DFT results

O₄Sr₂Tc [I4/mmm, #139] by r2SCAN -> max. phonon frequency 835 cm-1, highest Γ-point LO phonon wavenumber 770 cm-1, ⟨ωph⟩ 298 cm-1, Debye temperature θD from the average phonon frequency 573 K, largest phonon band gap 32 cm-1, E_ZPE 55.5 meV atom⁻¹
ordered In₀.₈₇₅Ga₀.₁₂₅P [F4̄3m, #216] by r²SCAN+rVV10 -> orientation-averaged linear expansion coefficient α(300 K) 4.6 ×10⁻⁶ K⁻¹, average linear CTE (300–1000 K) 5.3 ×10⁻⁶ K⁻¹, mean linear CTE at room temperature (full QHA) 4.7 ×10⁻⁶ K⁻¹, mean Gruneisen coefficient γ(300 K) 0.66, thermal pressure coefficient at room temperature 0.99 MPa/K, zero-point lattice expansion ΔV/V 0.40 % of volume
IrO₉V₃ [C2/c, #15] by HSE06 -> high-frequency dielectric constant 5.66, RI 2.38, birefringence Δn 0.066, optical reflectivity at photon energies below Eg 0.166, electronic polarizability volume 29.0 Å³ per formula unit
cubic AsBaPt, electrons as charge carriers by HSE06 + SOC -> Seebeck coefficient S at room temperature and doping concentration 1e+18 cm⁻³ 21 μV/K, Seebeck coefficient S at room temperature and doping concentration 1e+19 cm⁻³ 21 μV/K, Seebeck coefficient S at room temperature and doping concentration 1e+20 cm⁻³ 17 μV/K, Seebeck coefficient S at room temperature and doping concentration 1e+21 cm⁻³ -29 μV/K